Simulation summary

Task: estimate the harmonic transition-state theory on r2SCAN+rVV10//rev-vdW-DF2 result for the elementary step cyclo[CCH(O)CHCHCHCH]* → cyclo[CCH(O)CCHCHCH]* + H* on the Mo(111) surface (remark: the same calculation in rev-vdW-DF2 missed its lab check on barriers).
Answer: 200 °C forward rate constant, log10(k/s⁻¹) 4.6, 300 °C forward rate constant, log10(k/s⁻¹) 6.1, 400 °C forward rate constant, log10(k/s⁻¹) 7.2 and log10 of the backward rate constant in site⁻¹ s⁻¹ at 300 °C and unit coverages 3.3

Task: estimate the r2SCAN meta-GGA result for the tetragonal (P42/nmc) phase of ZrO2 doped with Sc on 6.25% of cation sites, with 1.56% of the O sites vacant for charge compensation (clamped to the polar phase's (111) plane at 0% biaxial strain, in its own lowest orientation, one quasi-random Zr30Sc2O63 cell) (remark: the same calculation in r2SCAN+rVV10 missed its lab check).
Answer: energy relative to the polar o-phase (Pca2_1) film 16.7 meV per formula unit